Compound & Case & Theory & Remark & Reverse barrier (from the adsorbed products) [eV] \\
\hline
(101) face of low cristobalite (SiO$_{2}$) bearing 4.9 F atoms per nm² & etch step (*O)3SiF + HF(g) + NH3(g) → (*O)2SiF2 + *OH + NH3(g) (HF breaking the Si-O back bond, with NH3 as the proton's relay), simulation cell of 1.63 nm² & r2SCAN+rVV10 & this method missed its lab check on barriers; a higher saddle may lie on the way; the saddle covers only a later part of the step; the saddle covers only part of the step & 0.49 \\